First-principles data

Crystal & Space group & Case & Theory & Result & experiment \\
\hline
hexagonal Mo$_3$S$_8$V & P-6m2 & -4.5% biaxial strain in the (0001) plane & PBE+D3(BJ) & magnetic moment 0.03 μB/atom & - \\
In4GaP5 & Cm & - & LDA & electron effective mass 0.06 m_e & - \\
RuFeCd2O6 & Cmcm & - & PBE+U & magnetic moment 0.47 μB/atom & - \\
Na2CoNiO4 & No. 164 & -0.8% biaxial strain in the (0001) plane & PBEsol & magnetic moment 0.13 μB/atom & - \\
monoclinic ordered Cd$_{0.25}$Hg$_{0.25}$Zn$_{0.5}$Te & Cm & +3% uniaxial strain along [010] & PBE & energy relative to the unstrained cell 3.727 meV/atom; uniaxial stress, positive in tension 1.234 GPa & - \\
rhombohedral Co$_6$Ni$_6$Tb$_2$V$_5$ & R-3m & - & PBE & formation energy -0.16 eV/atom & - \\
NbFeSb & F-43m & - & PBEsol & formation energy -0.42 eV/atom & - \\
trigonal S$_2$Se$_4$Sn$_2$Zr & P3m1 & - & rev-vdW-DF2 & formation energy -0.73 eV/atom & - \\
monoclinic ordered Ga$_{0.2}$Al$_{0.8}$As & Cm & -3% uniaxial strain along [001] & r²SCAN & hole mass (harmonic mean over directions) 0.255 m_e; energy relative to the unstrained cell 9.201 meV/atom; uniaxial stress, positive in tension -4.257 GPa & - \\
hexagonal ordered Si$_{0.5}$Ge$_{0.5}$ & P-6m2 & - & LDA & calculated band gap 0.23 eV & Si0.5Ge0.5 (alloy, amorphous): optical gap 1.43 eV (film, hydrogenated a-Si,Ge:H, about 50 at.% Ge, magnetron sputtered, Tauc plot) \\
monoclinic CO$_8$Si$_2$Sn & C2 & - & PBEsol & electron effective mass 0.62 m_e & - \\
monoclinic N$_6$NbTa$_5$ & Cm & +1% biaxial strain in the (010) plane & PET-OMat-S (machine-learned potential) & volume 11.8 Å³/atom & - \\